First-principles data

crystal & system & method & remark & result \\
\hline
amorphous ternary oxide containing gallium and zinc in a mole ratio of 5 to 1 & Ga atom (bonded to 5 O; 3.96 Å from the defect) at an O vacancy holding two H (charge +2; as one H on metal and a hydroxyl; the missing O was bonded to 2 Ga and 1 Zn; nearest metals Ga at 1.8 Å, Ga at 2.1 Å, Zn at 2.5 Å, Ga at 2.9 Å and Ga at 3.1 Å) & r²SCAN & such values missed their lab check; a learned potential made the glass; the sign means little, as η is near 1 & C_Q(⁷¹Ga) -19.2 MHz; quadrupolar asymmetry 0.95 \\
a-In–Ga–Zn–O with cation ratio In:Ga:Zn = 2:3:1 & Ga atom (bonded to 4 O; 3.82 Å from the defect) at an O vacancy (charge 0; the missing O was bonded to 2 Ga and 1 Zn; nearest metals Ga at 1.6 Å, Ga at 1.7 Å, Zn at 2.7 Å, Ga at 3.4 Å and Zn at 3.5 Å) & r²SCAN & such values missed their lab check; a learned potential made the glass & C_Q(⁷¹Ga) 12.4 MHz; quadrupolar asymmetry 0.22 \\
amorphous ternary oxide containing indium and gallium in a mole ratio of 1 to 5 & Ga atom (bonded to 5 O at 1.90 to 2.03 Å) (the lower in coupling of 2 such), defect-free, quenched sample 3 & r²SCAN & such values missed their lab check; a learned potential made the glass & C_Q(⁷¹Ga) -17.5 MHz; quadrupolar asymmetry 0.78 \\
amorphous-phase Ga$_2$O$_3$ & Ga atom (bonded to 4 O; to 5 O without the defect; 2.33 Å from the defect) at an O vacancy (charge 0; the missing O was bonded to 3 Ga; nearest metals Ga at 1.4 Å, Ga at 1.7 Å, Ga at 2.3 Å, Ga at 3.0 Å and Ga at 3.6 Å) & r²SCAN & such values missed their lab check; a learned potential made the glass & C_Q(⁷¹Ga) 14.1 MHz; quadrupolar asymmetry 0.84 \\
a-In–Ga–Zn–O with cation ratio In:Ga:Zn = 1:4:1 & Ga atom (bonded to 4 O; 3.21 Å from the defect) at interstitial H (charge -1; as a hydroxyl; nearest metals Zn at 2.4 Å, Ga at 2.5 Å, In at 2.6 Å, Zn at 2.7 Å and Zn at 2.7 Å) & HSE06 on r²SCAN geometries & such values missed their lab check; a learned potential made the glass; it may ionize in a larger cell; metals trap two of the electrons, and in HSE06 such forms are almost never as stable as charge +1; the sign means little, as η is near 1 & C_Q(⁷¹Ga) 13.7 MHz \\
amorphous Ga-Zn oxide (Ga:Zn = 1:1) & Ga atom (bonded to 4 O; 3.81 Å from the defect) at interstitial H (charge -1; as a hydroxyl; nearest metals Zn at 2.4 Å, Zn at 2.4 Å, Zn at 2.5 Å, Zn at 2.6 Å and Ga at 2.7 Å) & LAK on r²SCAN geometries & such values missed their lab check; a learned potential made the glass; metals trap two of the electrons; includes a lasting rearrangement of the glass & C_Q(⁷¹Ga) 12.7 MHz \\
amorphous ternary oxide containing gallium and zinc in a mole ratio of 2 to 1 & Ga atom (bonded to 4 O; 2.92 Å from the defect) at interstitial H (charge -1; as a hydroxyl; nearest metals Zn at 2.2 Å, Zn at 2.5 Å, Ga at 2.5 Å, Ga at 2.7 Å and Ga at 2.7 Å) & LAK on r²SCAN geometries & such values missed their lab check; a learned potential made the glass; the structure isn't a minimum in HSE06; metals trap two of the electrons; includes a lasting rearrangement of the glass & C_Q(⁷¹Ga) 4.8 MHz \\
amorphous ternary oxide containing indium and gallium in a mole ratio of 3 to 1 & Ga atom (bonded to 4 O at 1.83 to 1.92 Å), defect-free, quenched sample 6 & HSE06 on r²SCAN geometries & such values missed their lab check; a learned potential made the glass & C_Q(⁷¹Ga) 16.1 MHz \\